Calculated properties

compound, symmetry, theory, result
ordered Rb₀.₅Na₀.₅GaCl₄, R3̄, r²SCAN+rVV10, mean atoms-in-molecules (AIM) charge on Rb 0.89 e; mean atoms-in-molecules (AIM) charge on Na 0.89 e; mean atoms-in-molecules (AIM) charge on Ga 1.65 e; mean atoms-in-molecules (AIM) charge on Cl -0.64 e
Sc₅Ni₄Ag, P4/mmm, DFT (r2SCAN), mean atoms-in-molecules (AIM) charge on Sc 1.49 e; mean atoms-in-molecules (AIM) charge on Ni -1.55 e; mean atoms-in-molecules (AIM) charge on Ag -1.25 e
C₁₂H₁₄N₂O₈S₂, P2₁/c, r²SCAN+rVV10, mean atoms-in-molecules (AIM) charge on C 0.22 e; mean atoms-in-molecules (AIM) charge on H 0.13 e; mean atoms-in-molecules (AIM) charge on O -1.21 e; mean atoms-in-molecules (AIM) charge on N -1.33 e; mean atoms-in-molecules (AIM) charge on S 3.95 e
U₂Ir₂Sn, P4/mbm, DFT (r2SCAN), mean atoms-in-molecules (AIM) charge on U 1.50 e; mean atoms-in-molecules (AIM) charge on Ir -1.44 e; mean atoms-in-molecules (AIM) charge on Sn -0.13 e
PtBeSi, Pnma, DFT (r2SCAN), mean atoms-in-molecules (AIM) charge on Pt -2.39 e; mean atoms-in-molecules (AIM) charge on Be 1.60 e; mean atoms-in-molecules (AIM) charge on Si 0.78 e
Sc₂Rh₅Ga, Pbam, DFT (r2SCAN), mean atoms-in-molecules (AIM) charge on Sc 1.59 e; mean atoms-in-molecules (AIM) charge on Rh -0.71 e; mean atoms-in-molecules (AIM) charge on Ga 0.35 e
TiRhAu, Imm2, DFT (r2SCAN), mean atoms-in-molecules (AIM) charge on Ti 1.55 e; mean atoms-in-molecules (AIM) charge on Rh -0.75 e; mean atoms-in-molecules (AIM) charge on Au -0.81 e
NiGaSb, F4̄3m, DFT (r2SCAN), mean atoms-in-molecules (AIM) charge on Ni -0.42 e; mean atoms-in-molecules (AIM) charge on Ga 0.39 e; mean atoms-in-molecules (AIM) charge on Sb 0.03 e
HgGa2Po4, I-4, r²SCAN+rVV10, mean atoms-in-molecules (AIM) charge on Hg 0.01 e; mean atoms-in-molecules (AIM) charge on Ga 0.48 e; mean atoms-in-molecules (AIM) charge on Po -0.24 e
MoO₂ICl, Cc, r²SCAN+rVV10, mean atoms-in-molecules (AIM) charge on Mo 2.50 e; mean atoms-in-molecules (AIM) charge on O -0.95 e; mean atoms-in-molecules (AIM) charge on I -0.13 e; mean atoms-in-molecules (AIM) charge on Cl -0.48 e
Sr₂P₆O₁₇, P2₁, DFT (r2SCAN), mean atoms-in-molecules (AIM) charge on Sr 1.74 e; mean atoms-in-molecules (AIM) charge on P 3.87 e; mean atoms-in-molecules (AIM) charge on O -1.57 e
KPb₂CeBr₈, P2/m, r²SCAN+U, mean atoms-in-molecules (AIM) charge on K 0.85 e; mean atoms-in-molecules (AIM) charge on Pb 1.25 e; mean atoms-in-molecules (AIM) charge on Ce 2.01 e; mean atoms-in-molecules (AIM) charge on Br -0.67 e